First-principles data

Calculations on Ge2SbGaTe5 (space group P3m1) with DFT (LDA) yield a density of states within about 0.4 eV of the Fermi level of 0.333 states/eV per atom.